pristine β-Si₃N₄(10-10), C atom (bonded to 2 O and C, and to Si of the surface) of intact adsorbed acetic acid, coverage 0.76 per nm²
functional: PBEsol ΔSCF on r2SCAN+rVV10 geometries
remark: its lab check passed, but had no case like this; at best metastable, as a reacted form is lower; a bond of the surface opens
BE(C 1s) relative to E_vac of the surface prior to adsorption (single-line experimental calibration): 292.58 eV

α-cristobalite SiO₂ (101) with silanol number α_OH = 4.9 nm⁻² (single silanols), C atom (bonded to H, 2 C and Al; one of 3 alike) of intact adsorbed Al(iPr)3, coverage 0.61 per nm²
functional: PBEsol ΔSCF on r2SCAN+rVV10 geometries
remark: its lab check passed, but had no case like this
BE(C 1s) relative to E_vac of the surface prior to adsorption (single-line experimental calibration): 288.61 eV

hydroxylated monoclinic HfO2(-111), with 2.3 terminal OH, 2.3 bridging OH and 2.3 H2O per nm², C atom (in C9H17N2Zr; bonded to H, 2 C and Zr; one of 5 alike) of the adsorbed product of the step O-H* + ZrCp(NMe2)3 → O-Zr(C5H5)(NMe2)2* + HNMe2, coverage 0.76 per nm²
functional: HSE06 ΔSCF on r2SCAN+rVV10 geometries
remark: its lab check passed, but had no case like this; the product may have lower forms
BE(C 1s) relative to E_vac of the surface prior to adsorption (single-line experimental calibration): 289.45 eV

Si(100)-(2×1) with two H atoms per dimer, one at each end, C atom (in C7H9Mn; bonded to 3 H and C) of the adsorbed product of the step Si-H* + Mn(EtCp)2 → Si-Mn(EtCp)* + EtCpH, coverage 0.85 per nm²
functional: PBEsol ΔSCF on r2SCAN+rVV10 geometries
remark: its lab check passed, but had no case like this; the product may have lower forms
BE(C 1s) relative to E_vac of the surface prior to adsorption (single-line experimental calibration): 289.89 eV